amorphous In-Ga-Zn-O (In:Ga:Zn = 10:1:1), In atom (with a share of the trapped electrons; neighbours O at 2.09, 2.19 and 2.26 Å; nearest metal Ga at 2.71 Å; 2.02 Å from the defect) at an O vacancy holding one H (charge -1; as H on metal; the missing O was bonded to 4 In; nearest metals In at 2.0 Å, In at 2.5 Å, In at 2.5 Å, Ga at 2.7 Å and In at 3.2 Å) by LAK ΔSCF on r2SCAN geometries (remark: not checked against measurements; a learned potential made the glass; it may ionize in a larger cell; metals trap two of the electrons, and in HSE06 such forms are almost never as stable as charge +1; includes a lasting rearrangement of the glass; without the cell's charged background, about 0.2 eV higher per unit of positive charge) → In 3d chemical shift in binding energy, referenced to the average of all In sites in the defect-free film -0.58 eV
H adatom on CO-precovered (9.6 per nm²), Si-terminated tetragonal WSi$_2$(112), in-plane cell area 1.24 nm² by rev-vdW-DF2 (remark: this method missed its lab check on clean surfaces; the surface itself rearranges; the layer rearranges into a lower form than its reference; the search may have missed a lower arrangement of the layer; may include a further rebuilding of the surface; the layer is metastable) → formation energy with H$_2$(g) as the reference state 1.75 eV, adsorption energy relative to that on the clean surface (positive = destabilized) 2.32 eV